DFT-HSE06 predicts that Al on Si's site next to Te on Si's site in diamond cubic Si in Fd-3m (in its lowest form at each charge) (remark: a charge isn't stable at this strain) has an Ev-referenced +1/0 charge-state transition energy at -2% biaxial strain in the (001) plane, most favourable orientation of 0.904 eV and an Ev-referenced +1/0 charge-state transition energy at +2% biaxial strain in the (001) plane, most favourable orientation of 0.862 eV.
DFT-HSE06 gives a pair made of arsenic-site tellurium and a vacancy on the gallium sublattice in gallium arsenide (in its lowest form at each charge) (remark: the spin is unsure; it may have changed its form) an Ev-referenced 0/-1 charge-state transition energy at -2% biaxial strain in the (001) plane, most favourable orientation of 0.188 eV.